First-principles data

r2SCAN+rVV10//rev-vdW-DF2 gives N2H4(ads) → NH2NH(ads) + H(ads) on Mo(110) at a F precoverage of 10.7 nm⁻² (A = 1.12 nm²) (remark: the same calculation in rev-vdW-DF2 missed its lab check on clean surfaces' barriers; the layer has a lower arrangement that the search missed; the layer rearranges into a higher form than its reference, and a lower one may exist) a forward barrier E_a,fwd, referenced to the adsorbed reactant of 0.90 eV, a reverse barrier referenced to the products adsorbed separately of 1.72 eV and a difference in gas-referenced transition-state energy between the covered and clean surfaces (covered − clean) of 0.02 eV.
rev-vdW-DF2 predicts that the reaction SiC(CH3)(NCH3)2* → Me-amd* + Si* on Ru(10-11) (Me-amd: N,N'-dimethylacetamidinate) (remark: this method missed its lab check) has a forward barrier E_a,fwd, referenced to the adsorbed reactant of 0.10 eV.